Simulation summary

w-AlN, vacancy-Ga pair (Vac_Al–Ga_Al), overall spin moment 2 μB when the defect charge is -1, 1 μB when it is -2 by r2SCAN meta-GGA (remark: from an extrapolated curve; such barriers missed their lab check, and real ones can be far lower) → Eb,p (classical, CC diagram, q = -2 before capture) 1.57 eV